{"formula": "LiSiBO₄", "sg": "I4̄", "xc": "r2SCAN", "remark": "signs depend on the cell's orientation", "electrons' part of the Pockels coefficient (r63) [pm/V]": 0.26, "electrons' part of the Pockels coefficient (r13) [pm/V]": -0.04, "electrons' part of the Pockels coefficient (r51) [pm/V]": -0.04, "electrons' part of the Pockels coefficient (r41) [pm/V]": 0.26}
{"formula": "Ba₂Nb₂O₇", "sg": "Cmc2₁", "case": "n-type carriers", "xc": "HSE06 with spin–orbit coupling", "Seebeck coefficient at 900 K (doping 1e+18 per cm³) [μV/K]": -718, "Seebeck coefficient at 900 K (doping 1e+19 per cm³) [μV/K]": -520, "Seebeck coefficient at 900 K (doping 1e+20 per cm³) [μV/K]": -325, "Seebeck coefficient at 900 K (doping 1e+21 per cm³) [μV/K]": -148}
{"formula": "TiNiIrZn", "sg": "I4̄m2", "xc": "r2SCAN", "plasma energy [eV]": 4.6, "root mean square Fermi speed [×10⁶ m/s]": 0.57, "states of both spins at Fermi level [per eV per atom]": 0.33, "electron phonon coupling lambda": 0.22, "transport electron phonon coupling": 0.23, "phonon energy below which half of the transport coupling lies [meV]": 18}
{"formula": "Cu₃TaTe₃Se", "sg": "R3m", "xc": "r2SCAN+rVV10", "rms displacement at 298 K (Cu, c) [Å]": 0.120, "rms displacement at 298 K (Cu, perpendicular to c) [Å]": 0.115, "rms displacement at 298 K (Ta, c) [Å]": 0.086, "rms displacement at 298 K (Ta, perpendicular to c) [Å]": 0.082, "rms displacement at 298 K (Te, c) [Å]": 0.107, "rms displacement at 298 K (Te, perpendicular to c) [Å]": 0.098}
{"formula": "La₂OSeF₂", "sg": "R3̄m", "case": "n-type carriers", "xc": "r2SCAN with spin–orbit coupling", "Seebeck coefficient at 600 K (doping 1e+18 per cm³) [μV/K]": -676, "Seebeck coefficient at 600 K (doping 1e+19 per cm³) [μV/K]": -477, "Seebeck coefficient at 600 K (doping 1e+20 per cm³) [μV/K]": -281, "Seebeck coefficient at 600 K (doping 1e+21 per cm³) [μV/K]": -102}
{"formula": "LiGe", "sg": "I4₁/a", "case": "n-type carriers", "xc": "r2SCAN with spin–orbit coupling", "remark": "The undoped crystal's own electrons and holes change the coefficient by 10 μV/K or more up to 10²⁰ per cm³ at 300 K, up to 10²¹ at 600 K and up to 10²¹ at 900 K, and the second set's often at heavier doping and lower temperature too. Those values, of which some even have their sign reversed, hang on the overlap, and on giving electrons and holes the same relaxation time. r2SCAN can close a real gap. HSE06 gives these bands no gap", "highest power factor over relaxation time (300 K) [×10¹⁰ W/(m K² s)]": 11, "highest power factor over relaxation time (600 K) [×10¹⁰ W/(m K² s)]": 26, "highest power factor over relaxation time (900 K) [×10¹⁰ W/(m K² s)]": 34}
{"formula": "BaGaAlO₄", "sg": "C2", "xc": "r2SCAN", "refractive indices for light polarised (at θ = 37° from z and φ = 180° from x)": 1.722, "refractive indices for light polarised (along b)": 1.743, "refractive indices for light polarised (at θ = 53° from z and φ = 0° from x)": 1.755}
{"formula": "Na₃B₇O₁₂", "sg": "P1̄", "xc": "r2SCAN", "electron Frohlich coupling": 2.82, "electron polaron binding [meV]": 218, "electron polaron mass [m_e]": 1.2, "hole Frohlich coupling": 11.3, "mean longitudinal polar phonon [meV]": 74}
{"formula": "NaCdSbS₃", "sg": "C2/c", "xc": "r2SCAN", "strongest infrared line [cm-1]": 284, "strongest infrared line's intensity [km/mol]": 383, "total infrared intensity [km/mol]": 2192, "highest polar longitudinal frequency [cm-1]": 342}
{"formula": "LaCu₂", "sg": "P6/mmm", "xc": "r2SCAN", "compliances at 0 K (S11 + S12) [1/TPa]": 8.01, "compliances at 0 K (S13) [1/TPa]": -4.89, "compliances at 0 K (S33) [1/TPa]": 18.0}
{"formula": "Sr2SnO2S2", "sg": "C2/m", "xc": "r2SCAN", "vibrational free energy (50 K) [meV/atom]": 43, "vibrational free energy (100 K) [meV/atom]": 40, "vibrational free energy (200 K) [meV/atom]": 24, "vibrational free energy (298 K) [meV/atom]": -1, "vibrational free energy (600 K) [meV/atom]": -118, "vibrational free energy (1000 K) [meV/atom]": -332}
{"formula": "alpha-GaPO₄", "case": "n-type carriers", "xc": "HSE06 with spin–orbit coupling", "Seebeck coefficient at 900 K (doping 1e+18 per cm³) [μV/K]": -547, "Seebeck coefficient at 900 K (doping 1e+19 per cm³) [μV/K]": -350, "Seebeck coefficient at 900 K (doping 1e+20 per cm³) [μV/K]": -165}